Simulation summary

| Formula | Space group | Case | Method | Remark | Change in rigid work of separation per Sn atom relative to the pure crystal [eV] | Maximum traction under rigid separation (estimated at the r2SCAN peak-traction opening) [GPa] | Estimated change in peak cohesive stress (σ_max − σ_max,pure)/σ_max,pure at the r2SCAN peak-traction opening [%] |
|---|---|---|---|---|---|---|---|
| Mo | Im-3m | brittle cleavage along a (100) sheet of Sn solutes occupying Mo lattice sites, tin sheet concentration 2.52/nm², equivalent to 1 in every 4 primitive planar cells, neutral supercell, split at an interlayer distance of 1.58 Å | RPBE on rescaled r²SCAN geometries | not checked against measurements; may be of another magnetic state | -2.66 | 32.1 | -13.7 |